DFT results

tetragonal Sc-In compound Sc5In3 (space group I4/mmm)
functional: GGA-PBEsol
electronic density of states near the Fermi level (within about 0.2 eV): 1.314 states/eV per atom
energy per atom referenced to the P4/mmm structure: -2.23 meV atom⁻¹

tetragonal Cr-Au compound CrAu2 (space group I4/mmm)
functional: r²SCAN+rVV10
net magnetic moment μ: 0.00 μB/atom